Computed values

## Cs1 O7 P2 V1 (P21/c)
r2SCAN+U results
m_e*: 9.10 m_e